Computed values

O-vacancy center near the dielectric/semiconductor interface of HfO2/SiO2/s-Si0.75Ge0.25(001) (strained to Si), 1.2 Å into the amorphous SiO2 from interface 1, the upper (001) face of Si0.75Ge0.25 against SiO2, total charge 0, reaction: Si-Si + H2 → Si-H + H-Si by HSE06 + transition-state theory with a kT/h prefactor (remark: one path at one site in one model; not checked against measurements) => base-10 logarithm of the zero-point-corrected forward rate in s⁻¹ at 125 °C -12.8, base-10 logarithm of the zero-point-corrected forward rate in s⁻¹ at 400 °C -2.1, base-10 logarithm of the reverse rate constant (s⁻¹) including zero-point energy at 125 °C -27.1, base-10 logarithm of the reverse rate constant (s⁻¹) including zero-point energy at 400 °C -10.5
•Si≡Si_2O defect in the near-interface region of HfO2/SiO2 on (001)-oriented Si (structural model 2), 0.5 Å into the Si from interface 1, the upper (001) face of Si against SiO2, total charge +1, reaction: Si-H + H on an anion → bare Si + H2 by r2SCAN + transition-state theory with a kT/h prefactor (remark: one path at one site in one model; the reactants have a lower arrangement; the same calculation in HSE06 missed its lab check) => base-10 logarithm of the zero-point-corrected forward rate in s⁻¹ at 125 °C 5.6, base-10 logarithm of the zero-point-corrected forward rate in s⁻¹ at 400 °C 8.8
near-interface dangling-bond defect on a C atom bonded to three Si atoms, in SiO2 on the polar (0001)/(000-1) surfaces of 4H-SiC, 0.8 Å into the 4H-SiC from interface 2, the C face, (000-1), of 4H-SiC against SiO2, total charge 0, reaction: C-H → bare C + H on a nearby anion by RPBE + transition-state theory with a kT/h prefactor (remark: one path at one site in one model; the same calculation in HSE06 missed its lab check) => base-10 logarithm of the zero-point-corrected forward rate in s⁻¹ at 125 °C -17.7, base-10 logarithm of the zero-point-corrected forward rate in s⁻¹ at 400 °C -5.0
Si DB (Si_3 back-bonded) near SiO2/Si0.75Ge0.25(001), with Si0.75Ge0.25 strained to Si, 0.8 Å into the Si0.75Ge0.25 from interface 2, total charge 0, reaction: Si-H + H2O → Si-OH + H2 by HSE06 + transition-state theory with a kT/h prefactor (remark: one path at one site in one model; not checked against measurements) => base-10 logarithm of the zero-point-corrected forward rate in s⁻¹ at 125 °C -1.2, base-10 logarithm of the zero-point-corrected forward rate in s⁻¹ at 400 °C 4.8, base-10 logarithm of the reverse rate constant (s⁻¹) including zero-point energy at 125 °C -4.5, base-10 logarithm of the reverse rate constant (s⁻¹) including zero-point energy at 400 °C 2.8
O vacancy near the interface of monoclinic HfO2(001) on amorphous SiO2, 0.7 Å into the monoclinic HfO2 from interface 1, total charge +2, reaction: H in the O vacancy + H on a nearby anion → the vacancy + H2 by HSE06 + transition-state theory with a kT/h prefactor (remark: one path at one site in one model; not checked against measurements) => base-10 logarithm of the zero-point-corrected forward rate in s⁻¹ at 125 °C 1.7, base-10 logarithm of the zero-point-corrected forward rate in s⁻¹ at 400 °C 6.5, base-10 logarithm of the reverse rate constant (s⁻¹) including zero-point energy at 125 °C 9.0, base-10 logarithm of the reverse rate constant (s⁻¹) including zero-point energy at 400 °C 10.9